Simulation summary

r2SCAN+rVV10 predicts that the band of the Hf-O stretch of O bonded to Hf and Zr (mixed with the Zr-O stretch of O bonded to Hf and Zr; one mode per cell) at the reacting site after the step Zr-O-H* + HfCl4 → Zr-O-HfCl3* + HCl (earlier: ZrCl4 binds at O-H and loses Cl as HCl, then H2O replaces the grafted group's Cl with OH, releasing HCl (three times)) on hydroxylated (101) face of α-cristobalite SiO2 with 4.9 OH nm⁻² present as single silanols (computational cell 1.6 nm² in area) (remark: not checked against measurements; the product may have lower forms; less sure, as it couples to atoms that were held) has an infrared intensity (per cell, field normal to the surface) of 14 km/mol.